Formula & Space group & System & Method & Remark & A$_{iso}$(¹³C) [MHz] & ¹³C anisotropic hyperfine parameter b (A∥ = a + 2b) [MHz] & Voronoi spin population of the atom [electrons] & s contribution to the site's PAW-sphere spin magnetisation [electrons] & net p-electron spin within the atom's projector augmented-wave sphere [electrons] \\
\hline
diamond (carbon) & - & pair made of O at a substitutional site and B at a substitutional site, charge -2, spin 1/2, about C1 symmetry, nucleus: C with 4 C at 1.47 to 1.55 Å, 1.47 Å from the atom with the most spin, the lower in isotropic coupling's size of 2 such & HSE06 & - & -26.1 & 0.97 & -0.005 & -0.004 & -0.018 \\
4H-silicon carbide & P6$_{3}$mc, hexagonal & Si self-interstitial, 4H polytype, charge +1, spin 1/2, about C1 symmetry, nucleus: C with 5 Si at 1.84 to 2.05 Å, 2.02 Å from the atom with the most spin & HSE06 & this charge is never the stable one; probably depends on the cell's size; sensitive to the k-mesh & 65.3 & -0.83 & 0.016 & 0.008 & -0.002 \\